| crystal | space group | system | functional | remark | m$_{e}$* [mₑ] |
|---|---|---|---|---|---|
| rhombohedral NiSnCl$_{6}$ (nickel chlorostannate) | No. 148 | - | DFT-r2SCAN | - | 3.08 |
| C10H8P3O6V | C2 | - | N12 | doubtful | 5.69 |
| monoclinic Sc$_{2}$Ga$_{4}$AlInO$_{12}$ | No. 5 | uniaxial strain ∥ [100]: +2%, transverse dimensions constant | DFT-r2SCAN | - | 0.35 |
| tetragonal BaRuO$_{4}$ | No. 141 | - | OFR2 | doubtful | 7.08 |